Calculations on Cu2TeBr in I-42d with r²SCAN with the coupling to phonons yield a linear specific heat coefficient at the r2SCAN level of 17.88 mJ/(mol K²). Calculations on Sc6TeSe3 in P21/m with PBEsol yield a formation energy per atom of -1.23 eV/atom. Calculations on the (105) face of Pd3Pt2 intermetallic in I4/mmm, no. 139 with PBEsol yield a γ_surf of 1.78 J/m². With HSE06, we obtain for BiSc3S6 (bismuth scandium sulfide) in P21/m, no. 11 a total magnetic moment per atom of 0.00 μ_B/atom. Calculations on the (023) face of cobalt dititanate (CoTi2O5) in Cmcm, no. 63 with PBEsol yield a γ_surf of 0.75 J/m². Calculations on Zn2Sc2O5 (zinc scandium oxide) in R3m, no. 160 with HSE06 yield a calculated energy gap of 4.26 eV. Calculations on As1 Cu1 Ge1 S1 in Pca21, no. 29 with HSE06 yield a calculated E_g (direct) of 1.19 eV and a calculated fundamental gap including spin–orbit effects of 1.00 eV. Calculations on the (0001) face of MnCo5Ga4 intermetallic in R-3m, no. 166 with r²SCAN yield a work function Φ of 4.69 eV. Calculations on diarsenic triselenide (As2Se3) in Pnma, no. 62 with phonons at Γ and the response to a field (r²SCAN+rVV10) yield a static relative permittivity supplied to AMSET of 89.4 and an effective phonon energy for polar optical scattering of 17 meV. Calculations on Ca3 N1 P1 in Pm-3m, no. 221 with Kwant, on bands from HSE06 with spin-orbit coupling yield a forward peak current density of the tunnel junction of -5.4 log₁₀ of A/cm², an area-specific tunnel resistance at V = 0 of 3.4 log₁₀ of Ω cm² and a tunnel current density J_tun at a reverse voltage of 0.3 V of -1.7 log₁₀ of A/cm². With r²SCAN, we obtain for CsK2Ho(PO4)2 in P-3m1 a mass density of 4.28 g/cc and an E_hull (compound itself excluded from the hull) of -8 meV per atom. Calculations on Ge2 Pd8 Si1 (401) in C2/m, no. 12 with r²SCAN yield a γ_surf of 1.42 J/m².